Simulation summary

At the r²SCAN+rVV10 level, lead at the tin position (Pb_{Sn}) in a sheet of SnHf2Se6 (1 in 4) shows a calculated widest band gap in the vicinity of the Fermi level of 0.683 eV and a calculated energy gap between occupied and unoccupied states of 0.218 eV.

At the TM level, gallium at the tantalum position (Ga_{Ta}) in B-Ta2O5 (25% Ga) shows a total spin magnetic moment of the cell of 2 Bohr magnetons and a maximum site-projected spin moment of 0.672 Bohr magnetons.

According to HSE06, a neutral S vacancy (site 2 of 2) in Pb7S3Se4 (space group C2/m) (28-atom cell, from the pure elements) (remark: doubtful: it includes the strain energy of another functional's geometry) has a formation energy of 2.3 eV.

At the MGGAC level, osmium at the iron position (Os_{Fe}) in skutterudite Fe4BaSb12 (1 in 8) shows a density of states N(E) averaged over approximately EF ± 0.4 eV of 0.292 states/eV per atom, a spin polarisation near the Fermi level of -77.43 %, a total spin magnetic moment of the cell of 3.957 Bohr magnetons and a maximum site-projected spin moment of 1.163 Bohr magnetons.

At the PET-OMat-S (machine-learned potential) level, lutetium at the tantalum position (Lu_{Ta}) (site 2 of 2) in 4H(b)-TaSe2 (1 in 12) (remark: doubtful: it includes the strain energy of another functional's geometry) shows a substitution energy E_sub of -0.8 eV.

At the PBEsol level, a neutral selenium-site vacancy (V_{Se}) (site 1 of 3) in a sheet of Ga5InTe3Se3 (36-atom cell, from the pure elements) shows a formation energy of 2.5 eV.

At the PBEsol+DMFT level, Zn substituting for Co in CsCo2Se2 (space group I4/mmm) (25% Zn) shows a largest long-lived d-shell local moment in the paramagnetic state of 1.936 Bohr magnetons and a max. instantaneous d moment of 2.046 Bohr magnetons.

At the r2SCAN level, a neutral Bi vacancy (site 2 of 4) in Bi4Sb2Se3Te6 (space group P3m1) (45-atom cell, from the pure elements) (remark: doubtful: it includes the strain energy of another functional's geometry) shows a formation energy of 2.9 eV.

At the LDA level, Cu7Sn (space group Fm-3m) (remark: doubtful) shows a density of states N(E) averaged over approximately EF ± 0.4 eV of 0.299 states/eV per atom.

According to PBEsol, an orthorhombic Zn3PtCa(110) slab (space group Cmcm) (5.1 Å film) (remark: doubtful) has a density of states N(E) averaged over approximately EF ± 0.2 eV of 0.446 states/eV per atom.

According to r2SCAN, Bi substituting for Si (site 2 of 2) in coesite (SiO2) (space group C2/c) (1 in 8) has a calculated widest band gap in the vicinity of the Fermi level of 4.168 eV and a calculated energy gap between occupied and unoccupied states of 0.683 eV. In experiments on undoped SiO2 (phase not stated), the band gap is 9.0 eV (indirect).

At the r2SCAN level, an orthorhombic Ni5GeAs2(001) slab (space group Immm) (5.6 Å film) shows a density of states N(E) averaged over approximately EF ± 0.2 eV of 0.910 states/eV per atom.

According to r2SCAN, magnesium at the tin position (Mg_{Sn}) in cubic SnBaO3 (space group Pm-3m) (1 in 8) has an a of 4.137 Å, a doped-site bond distance d_avg, averaged over the 6 nearest neighbours of 2.111 Å and a ΔV/V (per-atom volumes) of 0.431 %.

According to OFR2, Ge3Sn3Si2 (space group Cm) (remark: doubtful: it includes the strain energy of another functional's geometry) has an E_form of 0.1 eV/atom.

At the PBEsol level, a film, in (101) orientation, of CaCl2 (about 14 Å thick) shows an a of 6.344 Å, a cell length b of 7.573 Å, a mean nearest-neighbour (NN) spacing of 2.671 Å and a thickness d from the bottommost to the topmost atom of 12.39 Å.

At the PBEsol+U level, a rhombohedral NiPdF6(11-20) slab (space group R-3) (7.4 Å film) shows a maximum site-projected spin moment of 1.776 Bohr magnetons.

According to PBEsol, the (100) surface of FeCoPt2 (space group I4/mmm) (7.5 Å film) has a surface energy σ of 2.6 J/m2.

At the MS-PBEl level, tetragonal AgAuMn (space group I4mm) shows a net magnetic moment μ of 1.4 μB/atom.

At the PET-OMat-S (machine-learned potential) level, tetragonal Ni2PtRu (space group P4/mmm) shows a K0 of 233 GPa.

At the HSE06 level, neutral interstitial iridium (Ir_{i}) in tetragonal Ga4Cu3IrSr2 (space group P-4m2) (30-atom cell, from the pure elements) (remark: doubtful: it includes the strain energy of another functional's geometry) shows a formation energy of 0.7 eV.

At the r2SCAN level, an orthorhombic CoY3(100) slab (space group Pnma) (10.3 Å film) shows a calculated energy band gap of 0.0 eV. In the lab, bulk CoY3 (Pnma) shows a band gap of 0 eV (a metal, no gap).

At the PBEsol level, GaAl6N7 (space group Imm2) shows a polycrystalline shear modulus in the Voigt-Reuss-Hill approximation of 117.4 GPa, an E_VRH of 294.5 GPa, a Poisson's ratio (Hill) of 0.255 and an empirically predicted hardness HV of 17.72 GPa.

At the SCAN+rVV10 level, an orthorhombic MoTa3(001) slab (space group Pmma) (9.2 Å film) shows a calculated energy band gap of 0.0 eV.

At the MACE-MPA-0 (machine-learned potential) level, rhombohedral AlFe3Ge (space group R-3m) shows a mean atomic volume of 13 Å3/atom.